DFT results

HSE run on orthorhombic ZnCd4S4Se (Imm2), (010) slab, thickness t = 6.1 Å finished: calculated band gap = 2.43 eV
HISS run on tetragonal GaRu4Sc5 (P4/mmm), (101) slab, thickness t = 9.4 Å finished: calculated band gap = 0.00 eV
HSE run on orthorhombic ordered Rb0.5Na2.5As (Immm), (010) slab, thickness t = 13.4 Å finished: calculated band gap = 0.58 eV
r2SCAN+D3(BJ)-ATM run on monoclinic SnY2Te4 (C2/m) finished: calculated band gap = 0.70 eV
HSE run on SnAu, (110) film, about 15 Å thick, with Al for the outermost Sn finished: calculated band gap = 0.00 eV
HSE run on cubic AgPdSc2 (Fm-3m) finished: calculated band gap = 0.00 eV
HISS+SOC run on orthorhombic Cu2LiCsBr4 (I222), (001) slab, thickness t = 13.5 Å finished: calculated band gap = 4.50 eV
GW (G0W0 from r2SCAN) run on orthorhombic Bi4Pt2Rb3Cs (Amm2) finished: calculated band gap = 0.70 eV